Simulation summary

Si: silicon with 2 C, 1 N and 1 H added, and 1 Si removed, structure e2b43f | PBEsol | energy change from the start -0.58 eV
beta-HfB2O5 | HSE06 hybrid DFT | calculated bandgap energy 6.27 eV
TlCl2 in I4_1/a, tetragonal, (114) surface plane | r2SCAN+rVV10 | surface energy γ 0.21 J/m²
La3Ba in Pm-3m, cubic, (110) surface plane | DFT (PBE) | work function φ 2.94 eV
AlPrH6 in R-3m, rhombohedral | r2SCAN meta-GGA | cell volume per atom 9.4 Å^3/atom
RuKAs in P4/nmm, tetragonal, (001) surface plane | r2SCAN+rVV10 | surface energy γ 0.14 J/m²
LaLuTe3 in Cmcm | DFT (PBE) | ρ 6.97 g cm⁻³ | decomposition energy (negative if stable) 5 meV per atom | atomisation energy per atom 4.59 eV per atom
SiC: 4H-SiC with 3 O added and 1 C removed, in charge state +2, structure ca8a19 | PBEsol | energy change from the start -2.08 eV